Simulation summary

PET-MAD-S 1.6 (machine-learned potential) run on NbC (space group P6̄m2) finished: lowest optical-branch frequency at the BZ center (negative for an imaginary mode) = 438.6 cm^-1
DFT-LDA run on ZrSiTe (space group P4/nmm), -3% uniaxial strain parallel to [110] finished: lowest optical-branch frequency at the BZ center (negative for an imaginary mode) = 81.36 cm^-1
PET-OMat-S (machine-learned potential) run on NaZnVO₄ (space group Cmcm) finished: lowest optical-branch frequency at the BZ center (negative for an imaginary mode) = -33.61 cm^-1
GFN1-xTB (tight binding) run on SnGe₇ (space group Pmm2) finished: lowest optical-branch frequency at the BZ center (negative for an imaginary mode) = 45.96 cm^-1
PET-OMat-S (machine-learned potential) run on YSc₃InN₅ (space group R3m) finished: lowest optical-branch frequency at the BZ center (negative for an imaginary mode) = 88.45 cm^-1
GGA-PBE run on L10 VIr (space group P4/mmm), (001) plane strained biaxially by +0.75% finished: lowest optical-branch frequency at the BZ center (negative for an imaginary mode) = 155.7 cm^-1
PET-OMat-S (machine-learned potential) run on AlMoN2 (space group P-3m1) finished: lowest optical-branch frequency at the BZ center (negative for an imaginary mode) = 224.9 cm^-1
DFT-LDA run on antiperovskite Ca3SnO (space group Pm-3m), +0.75% uniaxial strain along [001] finished: lowest optical-branch frequency at the BZ center (negative for an imaginary mode) = 117.2 cm^-1